First-principles data

Sc2InN3 (P-3m1) by PW91 → Hill shear modulus 113.4 GPa, Hill Young's modulus EH 282.0 GPa, c11 370.6 GPa, c12 100.9 GPa, c13 87.15 GPa